With DD-r2SCANH with spin-orbit coupling, we obtain for rhombohedral Zn3BeS4 (R3m) an E_g^dir − E_g (DD-r2SCANH) of 0.00 eV.
Calculations on tetragonal Mg2CdO3 (I4/mmm) with DD-r2SCANH with spin-orbit coupling yield an E_g^dir − E_g (DD-r2SCANH) of 1.47 eV.
With DD-r2SCANH with spin-orbit coupling, we obtain for BaSrHfZrO6 (F-43m) an E_g^dir − E_g (DD-r2SCANH) of 0.00 eV.
With DD-r2SCANH with spin-orbit coupling, we obtain for tetragonal LaVO4 (I41/amd) an E_g^dir − E_g (DD-r2SCANH) of 0.05 eV.